{"formula": "SeSi2TeZr2", "sg": "P4mm", "xc": "hybrid DFT (HSE06)", "density of states N(E) averaged over approximately E_F ± 0.4 eV [states/eV per atom]": 0.134}